First-principles data

CsZnAs3O6 (R3) was studied in MACE-MPA-0 (machine-learned potential) (remark: without LO-TO splitting), where its highest optical phonon frequency at Γ equals 777 cm⁻¹.
Within PBE+U, Gd2Cd6Si3 (P-62m) is found to have an enthalpy of formation of -0.2 eV/atom.